1. Pd1 Ti2 Zn1 (space group #123): DFT-PBEsol volume 15.1 Å³/atom
2. Au2 Cu1 Sn3 (space group #167): PET-OMAD-S (machine-learned potential) volume 21.2 Å³/atom